First-principles data

formula  space group  theory  formation enthalpy [eV/atom]
Bi2CdIrO8  Cmmm  r²SCAN  -0.95